{"formula": "polar Pca2_1 Hf0.5Zr0.5O2(111) slab between the (0001) faces of two ruthenium electrodes shorted together", "case": "6 cation planes thick, ordered alloy, hcp Ru strained to fit the film, abrupt single-domain model, polarization counted from cubic fluorite, polarized from bottom to top, with one added H atom just above cation plane 4 from the bottom (by its place in the cubic fluorite), one per 45 Å², neutral cell", "xc": "r2SCAN+rVV10", "remark": "not checked against measurements", "formation energy of the added H (relative to H2 at 0 K, uncorrected) [eV]": 0.74, "net electrons gained by the bottom electrode's host atoms from the defect (QTAIM)": 0.08, "Bader electron transfer from the defect to the top electrode atoms": 0.23, "Bader charge of the added H [e]": 0.61}